DFT results

| crystal | symmetry | functional | net magnetic moment μ [μB per atom] |
|---|---|---|---|
| Zr2P4O13S | C2 | r²SCAN+rVV10 | 0.00 |
| Zn2Be11S12 | C2 | r2SCAN | 0.00 |
| Zn8Bi3Sb13 | P1 | r²SCAN+rVV10 | 0.00 |
| HgTe2 | P3221 | r²SCAN+rVV10 | 0.00 |
| HgAl2SnP4 | I-4 | HSE06 | 0.00 |
| ordered PtHg0.25Zn0.75 | Pmmm | r2SCAN | 0.00 |
| magnesium beryllium phosphide (Mg2BeP2) | P3m1 | HSE06 | 0.00 |
| Be4B6O12S | I-43m | r2SCAN | 0.00 |
| platinum gallium oxide (PtGa2O5) | C2/c | HSE06 | 0.00 |
| HgBSe | R-3m | r²SCAN+rVV10 | 0.00 |
| sodium copper hafnium oxide (NaCu3Hf2O6) | P6_3/mcm | r²SCAN+U | 0.00 |
| RbLiScIn3Te6 | R3m | r2SCAN | 0.00 |